orthorhombic Pb2In2Ca in Cmmm / r2SCAN+rVV10 / −ΔE_rxn for N2 uptake 0.97 eV per molecule
CaCr3O4 in Pm-3n / DFT (PBE) / largest atom-resolved magnetic moment 2.57 μB / μ_0M 0.00 T / energy change from FM to the most stable non-FM ordering -271 meV per magnetic atom
K2LiFe3Se4 in C2/m / DFT (r2SCAN) / mass per unit volume 4.21 g cm⁻³ / formation energy ΔE_cp relative to the most competing phases 17 meV/atom / cohesive energy 3.64 eV per atom
tetragonal Cd2BaP2 in I4/mmm / HSEsol / E_form -0.63 eV per atom
trigonal AuCoSb2 in P-3m1 / DFT (r2SCAN) / atomic volume 19.9 Å³/atom
CrNbO4 in Cmmm / r2SCAN+rVV10 / atomic volume 10.8 Å³/atom
CdF3 in Im-3 / DFT (PBE) / calculated band gap E_g 0.00 eV
cubic PtYb in Pm-3m / DFT (PBE) / bulk modulus K 90 GPa